First-principles data

HSE06 on r2SCAN geometries predicts that Sn-substituted Ge (Fd-3m, dopant site fraction 3.12%, dopant density 1.4×10²¹ cm⁻³) (periodic dopants in the neutral charge state, undoped r2SCAN lattice vectors, spin-orbit effects omitted, bottom of the conduction band taken at L) (remark: not checked against measurements; the band edge that is followed isn't the host's outermost in this method) has a calculated band gap of the undoped host of 0.733 eV. HSE06 on r2SCAN geometries gives cubic In₂O₃ (Ia-3) doped with 1.9×10²¹ cm⁻³ Y (6.25% of the In sites) (neutral dopant in a periodic supercell, site coordinated by 6 O, undoped r2SCAN lattice parameters, site symmetry 2, without SOC) (remark: not checked against measurements) a calculated band gap of the undoped host of 2.587 eV. LAK on r2SCAN geometries gives O-substituted InAs (F-43m, As-site dopant fraction 6.25%, dopant concentration 1.1×10²¹ cm⁻³) (periodic impurity array (q = 0), undoped r2SCAN+rVV10 latt. params., w/o SOC) (remark: not checked against measurements) a calculated band gap of the undoped host of 0.594 eV. TASK on r2SCAN geometries predicts that B-substituted Si (Fd-3m, dopant site fraction 3.12%, dopant density 1.5×10²¹ cm⁻³) (neutral dopants on a regular lattice, r2SCAN cell of the dopant-free crystal, SOC off) (remark: not checked against measurements) has a calculated band gap of the undoped host of 1.024 eV. HSE06 on r2SCAN geometries gives Sn-substituted Si₃Ge (P-4m2, 4.17% of the Si sublattice, dopant concentration 1.5×10²¹ cm⁻³) (ordered alloy, periodic array of neutral dopants, site beside 2 Si and 2 Ge, at the undoped r2SCAN lattice, site symmetry mm2, no spin-orbit coupling) (remark: not checked against measurements) a calculated band gap of the undoped host of 0.905 eV. HSE06 on r2SCAN geometries predicts that Ga-doped 4H-SiC (P6₃mc, 1.0×10²¹ cm⁻³, 2.08% of C sites substituted) (ordered array of neutral impurities on hexagonal (h) sites, 4 nearest-neighbor Si, pure host's r2SCAN lattice, local symmetry 3m, spin-orbit coupling neglected) (remark: not checked against measurements) has a calculated band gap of the undoped host of 3.136 eV. TASK on r2SCAN geometries gives hexagonal ZnO (P63mc) in which Hf substitutes for 2.08% of the Zn (dopant concentration 8.8×10²⁰ cm⁻³) (neutral dopants on a regular lattice, r2SCAN cell of the dopant-free crystal, SOC off) (remark: not checked against measurements) a calculated band gap of the undoped host of 2.066 eV. TASK on r2SCAN geometries predicts that 3C-SiC:Ge (F-43m, 0.926% of Si sites, [Ge] = 4.5×10²⁰ cm⁻³) (neutral dopants on a regular lattice, r2SCAN cell of the dopant-free crystal, SOC off) (remark: not checked against measurements) has a calculated band gap of the undoped host of 1.990 eV and a calculated gap between the doped cell's filled and empty bands (at the sampled k-points) of 1.993 eV.